Computed values

rev-vdW-DF2 gives GeSiC2 (space group P-6m2, #187) (P-6m2 ordering, 50% unlike pairs) an energy relative to the P-6m2 order with 0% unlike pairs of -24.59 meV/atom.